r2SCAN + Landauer transport predicts that Mg-doped Σ27 (115)[1-10] symmetric tilt grain boundary in fcc Cu (occupying Cu lattice sites, 1.0 solutes per nm²) (remark: this method missed its lab check on pure metals' clean boundaries; may depend on the cell's size; may not be converged; the boundary changed form in its last relaxation) has a change in specific resistance relative to the clean grain boundary of 0.006 fΩ m², an ASR (area-specific resistance) of 0.128 fΩ m², a 1 − T̄ (T̄ = mean electron transmission probability) of 12.6 % and an area-normalized Landauer conductance of 0.9873 ×10¹⁵ S/m².
hybrid DFT (HSE06) predicts that Ge on C's site next to S on C's site in C (space group Fd-3m) (charge -1, spin 1/2, about Cs symmetry, nucleus: C with 4 C at 1.51 to 1.59 Å, 4.17 Å from the atom with the most spin, mean of 2 alike) has an A_iso(¹³C) of 23.1 MHz, an axial component b of the carbon-13 hyperfine tensor (A∥ = a + 2b) of -0.41 MHz, a Voronoi atomic spin population ρ of 0.014 electrons, a l = 0 projected spin population in the atom's PAW sphere of 0.003 electrons and a l = 1 component of the spin population in the atom's PAW sphere of -0.001 electrons.
HSE06+rVV10 on r2SCAN+rVV10 geometries predicts that single V atom on free-standing ML h-BN with an N-rich 5-7 tilt grain boundary (N-N bonds, misorientation 21.8°) (at its adsorption site for approach from above, sheet supercell of 96 atoms) (remark: the cell has a second, opposite boundary) has a highest occupied level relative to vacuum on the atom side of -3.96 eV and an energy of the lowest unoccupied state referenced to the atom-side vacuum level of -1.91 eV.
rev-vdW-DF2 gives Al(C2H5)2(iPr-amd) adsorbed on Al-terminated Ni2Al3(10-11) (iPr-amd: N,N'-diisopropylacetamidinate) (remark: some starts fell apart, so it may be short-lived) a closest C(ads)–Al(surf) contact of 2.07 angstrom, a closest N(ads)–Al(surf) contact of 2.04 angstrom, a longest intra-adsorbate Al-C bond length of 2.49 angstrom, a longest C-C bond length in the adsorbate of 1.54 angstrom, a longest intra-adsorbate Al-N bond length of 2.00 angstrom and a longest intra-adsorbate C-N bond length of 1.58 angstrom.
PBEsol ΔSCF on r2SCAN+rVV10 geometries gives a C atom (in C3CoO3; bonded to O and Co, and to Si and Ti of the surface) of reacted Co(CO)3(NO) (split into C3CoO3 (on Si and Ti), N (on Si and Ti) and O (on Si and Ti)) on clean C54 TiSi2(001) surface (θ = 0.64 nm⁻²) (remark: not checked against measurements; the thin slab distorts; the surface is metastable, as it has a lower form; other products may be lower) a C 1s CLS with the bare substrate's work function added, vs. gaseous Co(CO)3(NO) (C site bonded to O and Co) of -4.38 eV.
DFT (r2SCAN) predicts that interstitial Be at the Ga core of the 90° Shockley partial in GaSb (space group F-43m) (Burgers vector 1/6⟨112⟩, line along ⟨110⟩, glide plane (111), core structure: glide set, with the double-period reconstruction, one defect per 17.3 Å of line) (remark: this method missed its lab check in Si; the core shifts or is rebuilt, so it depends on the defects' spacing) has an Eb to the dislocation (Eb > 0 attractive), EF − E_VBM = 0.07 eV of 0.78 eV and an Eb to the dislocation (Eb > 0 attractive), EF − E_VBM = 0.37 eV of 0.61 eV.
optB88-vdW//rev-vdW-DF2 predicts that the reaction CNH2* → CNH* + H* on Si-terminated Mo5Si3(110) (remark: not checked against measurements) has a ΔE of reaction with adsorbates at infinite separation of 0.38 eV.
DFT (r2SCAN) predicts that substitutional Pt next to an O interstitial defect in diamond cubic silicon (total spin moment of 1 μB in the +1 charge state and 0 μB in the 0 charge state) (remark: one charge would lose its carrier to a band; this method missed its lab check) has a (0/+) charge transition level above the VBM of -0.01 eV and a (0/+) charge transition level below the CBM of 0.79 eV.
DFT (r2SCAN) predicts that a Zn atom (with a share of the trapped electrons; neighbours O at 1.96, 1.96 and 1.97 Å; H at 1.61 Å; nearest metal Zn at 2.83 Å; 1.61 Å from the defect) at an O vacancy holding one H (charge -1; as H on metal; the missing O was bonded to 2 In and 2 Zn; nearest metals Zn at 1.5 Å, In at 1.7 Å, Zn at 2.1 Å, In at 2.5 Å and In at 3.5 Å) in amorphous 2:1:3 indium-gallium-zinc oxide (remark: such values missed their lab check; a learned potential made the glass; it may ionize in a larger cell; metals trap two of the electrons, and in HSE06 such forms are almost never as stable as charge +1) has a ⁶⁷Zn quadrupole coupling constant (C_Q) of 21.5 MHz and an EFG asymmetry parameter η of 0.67.
rev-vdW-DF2//r2SCAN+rVV10 gives SiH2I2 on the clean wurtzite ZnO(10-10) surface (intact molecule, surface coverage 0.75 nm^-2) (remark: not checked against measurements; at best metastable, as a reacted form is lower in r2SCAN+rVV10) a ΔE_ads (negative means binding) of -0.93 eV.
HISS predicts that N on Si's site near the interface of nitrided SiO2 on Si(001) (depth in Si = 2.6 Å, relative to interface 1) (remark: one site in one model; one charge is only metastable; includes a wider rearrangement of the stack; the same calculation in HSE06 missed its lab check) has a trap energy ET − EV for the -1/-2 transition, referenced to the Si valence band of 1.44 eV.
transition-state theory with Eckart tunneling on r2SCAN-D4//ωB97X-D3(BJ) gives the gas-phase ligand exchange Cu(hfac)(cod) + BH3 → CuH(cod) + BH2OC(CF3)(CHC(CF3)(O)) (cod: 1,5-cyclooctadiene, hfac: hexafluoroacetylacetonate) (remark: not checked against measurements) a log10 k at 100 °C (high-pressure limit, k in cm³ molecule⁻¹ s⁻¹) of -25.7, a log10 k at 200 °C (high-pressure limit, k in cm³ molecule⁻¹ s⁻¹) of -23.1, a log10 k at 300 °C (high-pressure limit, k in cm³ molecule⁻¹ s⁻¹) of -21.4 and a log10 k at 400 °C (high-pressure limit, k in cm³ molecule⁻¹ s⁻¹) of -20.2.